{"formula": "LiNb₃O₈(1 0 1̄) surface", "sg": "P2₁/c", "case": "top layer 4 O, then Nb", "xc": "r2SCAN meta-GGA", "surface energy [J/m2]": 1.1}